- TaMoNi6 (space group Pmm2): DFT-r2SCAN resistivity times mean free path along worst axis 32.2 ×10⁻¹⁶ Ω m²
- tetragonal Hf-Pd-Ag compound HfPd$_5$Ag$_2$ (space group I4/mmm): DFT-r2SCAN resistivity times mean free path along worst axis 27.3 ×10⁻¹⁶ Ω m²
- Sr10Bi4O3 (space group I4/mmm): r²SCAN+rVV10 resistivity times mean free path along worst axis 201 ×10⁻¹⁶ Ω m²
- Ba2SrLaSe4 (space group P2/m): r²SCAN+rVV10 resistivity times mean free path along worst axis 40.0 ×10⁻¹⁶ Ω m²
- Sr3Au4As2 (space group C2/m): r²SCAN+rVV10 resistivity times mean free path along worst axis 883 ×10⁻¹⁶ Ω m²
- orthorhombic Sr-Ca-Pt compound SrCaPt$_{10}$ (space group Pmmm): DFT-r2SCAN resistivity times mean free path along worst axis 15.9 ×10⁻¹⁶ Ω m²
- orthorhombic Ca-Ir-In-Sn compound CaIrInSn (space group Cmc2$_1$): DFT-r2SCAN resistivity times mean free path along worst axis 28.1 ×10⁻¹⁶ Ω m²
- monoclinic Ba-Zn-In compound Ba$_3$Zn$_2$In$_3$ (space group C2/m): DFT-r2SCAN resistivity times mean free path along worst axis 51.0 ×10⁻¹⁶ Ω m²
- Y2ZrIr2 (space group Immm): DFT-r2SCAN resistivity times mean free path along worst axis 26.9 ×10⁻¹⁶ Ω m²
- rhombohedral Cr$_2$RhN (chromium rhodium nitride) (space group R3m): DFT-r2SCAN resistivity times mean free path along worst axis 33.5 ×10⁻¹⁶ Ω m²
- monoclinic Y$_4$As$_2$PSe (space group P2/m): DFT-r2SCAN resistivity times mean free path along worst axis 27.2 ×10⁻¹⁶ Ω m²
- monoclinic Hf-Zr-Rh compound Hf$_2$Zr$_3$Rh$_2$ (space group C2/m): DFT-r2SCAN resistivity times mean free path along worst axis 18.2 ×10⁻¹⁶ Ω m²
- hexagonal TiCrC$_2$ (titanium chromium carbide) (space group P6$_3$/mmc): DFT-r2SCAN resistivity times mean free path along worst axis 200 ×10⁻¹⁶ Ω m²
- orthorhombic Ti-Pd-Pt compound Ti$_6$Pd$_5$Pt (space group Immm): DFT-r2SCAN resistivity times mean free path along worst axis 11.7 ×10⁻¹⁶ Ω m²
- trigonal Hf-Nb-Mn compound HfNbMn$_4$ (space group P-3m1): DFT-r2SCAN resistivity times mean free path along worst axis 37.9 ×10⁻¹⁶ Ω m²
- monoclinic Mn$_4$PdS$_8$ (manganese palladium sulfide) (space group C2/m): DFT-r2SCAN resistivity times mean free path along worst axis 94.2 ×10⁻¹⁶ Ω m²